Computed values

crystal  symmetry  method  result
CsBe$_{2}$InF$_{8}$  C2/m  r2SCAN meta-GGA  electron density of states mass 0.92 m_e; effective density of conduction states at 300 K 2.2e+19 per cm³; distance to the next conduction band 2.52 eV; hole mass 19 m_e; hole density of states mass 25 m_e; effective density of valence states at 300 K 3.1e+21 per cm³
larsenite (PbZnSiO$_{4}$)  -  r2SCAN meta-GGA  electron density of states mass 1.8 m_e; effective density of conduction states at 300 K 6.1e+19 per cm³; distance to the next conduction band 0.00 eV; hole mass 4.8 m_e; hole density of states mass 5.3 m_e; effective density of valence states at 300 K 3.1e+20 per cm³
Ba$_{3}$CdSi$_{2}$O$_{8}$  P$\bar{3}$m1  r2SCAN meta-GGA  electron density of states mass 0.46 m_e; effective density of conduction states at 300 K 7.9e+18 per cm³; distance to the next conduction band 0.93 eV; hole mass 3.8 m_e; hole density of states mass 15 m_e; effective density of valence states at 300 K 1.4e+21 per cm³
CsAgPdCl$_{6}$  P312  r2SCAN+rVV10  electron density of states mass 8.0 m_e; effective density of conduction states at 300 K 5.7e+20 per cm³; distance to the next conduction band 0.04 eV; hole mass 24 m_e; hole density of states mass 20 m_e; effective density of valence states at 300 K 2.2e+21 per cm³
Ba3GaSe4Cl  Pnma  r2SCAN+rVV10  electron density of states mass 0.75 m_e; effective density of conduction states at 300 K 1.6e+19 per cm³; distance to the next conduction band 0.02 eV; hole mass 1.5 m_e; hole density of states mass 2.5 m_e; effective density of valence states at 300 K 1e+20 per cm³
In$_{4}$Ti$_{3}$Br$_{12}$  Cm  r2SCAN+U+rVV10  electron density of states mass 7.3 m_e; effective density of conduction states at 300 K 5e+20 per cm³; distance to the next conduction band of its spin 0.01 eV; hole mass 17 m_e; hole density of states mass 8.2 m_e; effective density of valence states at 300 K 5.9e+20 per cm³
Sr$_{4}$N$_{2}$S  Cmcm  r2SCAN meta-GGA  electron density of states mass 0.33 m_e; effective density of conduction states at 300 K 4.8e+18 per cm³; distance to the next conduction band 0.59 eV; hole mass 1.4 m_e; hole density of states mass 1.7 m_e; effective density of valence states at 300 K 5.5e+19 per cm³
La$_{5}$As$_{4}$N  I4  r2SCAN+rVV10  electron density of states mass 0.32 m_e; effective density of conduction states at 300 K 4.6e+18 per cm³; distance to the next conduction band 0.76 eV; hole mass 0.49 m_e; hole density of states mass 1.0 m_e; effective density of valence states at 300 K 2.7e+19 per cm³
Sr$_{2}$P$_{2}$Se$_{6}$  P2$_{1}$/c  r2SCAN+rVV10  electron density of states mass 2.9 m_e; effective density of conduction states at 300 K 1.2e+20 per cm³; distance to the next conduction band 0.00 eV; hole mass 1.7 m_e; hole density of states mass 1.9 m_e; effective density of valence states at 300 K 6.5e+19 per cm³
PdB$_{2}$S$_{4}$O$_{16}$  P$\bar{1}$  r2SCAN+rVV10  electron density of states mass 27 m_e; effective density of conduction states at 300 K 3.5e+21 per cm³; distance to the next conduction band 3.70 eV; hole mass 34 m_e; hole density of states mass 16 m_e; effective density of valence states at 300 K 1.6e+21 per cm³
Na$_{3}$CeY$_{3}$Se$_{8}$  R$\bar{3}$m  r2SCAN+rVV10  electron density of states mass 32 m_e; effective density of conduction states at 300 K 4.5e+21 per cm³; distance to the next conduction band 0.17 eV; hole mass 1.5 m_e; hole density of states mass 4.8 m_e; effective density of valence states at 300 K 2.7e+20 per cm³
BaSrSn  Pnma  r2SCAN meta-GGA  electron density of states mass 0.51 m_e; effective density of conduction states at 300 K 9.1e+18 per cm³; distance to the next conduction band 0.20 eV; hole mass 0.44 m_e; hole density of states mass 0.91 m_e; effective density of valence states at 300 K 2.2e+19 per cm³
K2LiGaF6  Fm-3m  r2SCAN meta-GGA  electron density of states mass 0.67 m_e; effective density of conduction states at 300 K 1.4e+19 per cm³; distance to the next conduction band 3.46 eV; hole mass 4.3 m_e; hole density of states mass 15 m_e; effective density of valence states at 300 K 1.4e+21 per cm³
Rb$_{2}$TiBr$_{5}$Cl  I4mm  r2SCAN+rVV10  electron density of states mass 4.4 m_e; effective density of conduction states at 300 K 2.3e+20 per cm³; distance to the next conduction band 0.01 eV; hole mass 1.4 m_e; hole density of states mass 3.1 m_e; effective density of valence states at 300 K 1.3e+20 per cm³
CdI2-type MgI$_{2}$  P$\bar{3}$m1  r2SCAN+rVV10  electron density of states mass 1.9 m_e; effective density of conduction states at 300 K 6.8e+19 per cm³; distance to the next conduction band 1.33 eV; hole mass 1.2 m_e; hole density of states mass 2.0 m_e; effective density of valence states at 300 K 7.1e+19 per cm³
Mn$_{2}$FeNbO$_{6}$  R3  r2SCAN+U  electron density of states mass 31 m_e; effective density of conduction states at 300 K 4.2e+21 per cm³; distance to the next conduction band of its spin 0.00 eV; hole mass 11 m_e; hole density of states mass 16 m_e; effective density of valence states at 300 K 1.6e+21 per cm³